First-principles data

According to r2SCAN shifted to the HSE06 gap, triclinic TaZnO3 (P-1) has a refractive index n for 589 nm light polarised normal to (001) of 2.19, a refractive index n_a at 589 nm of 2.41 and a refractive index n along [010] at λ = 589 nm of 2.59.
At the r2SCAN+rVV10 shifted to the HSE06 gap level, monoclinic CeSr2LiTe4 (P2/m) shows a real part of the refractive index at 589 nm with the electric field 49° off the a axis of 2.60, a refractive index n along [010] at λ = 589 nm of 2.64 and a refractive index n for 589 nm light polarised at 30° to the c axis of 2.70.